r²SCAN run on Ti4SnSb [I4mm] finished: calculated E_g = 0.0 eV
HSE06 run on Cs2MgCl4 [I4/mmm] finished: calculated E_g = 6.2 eV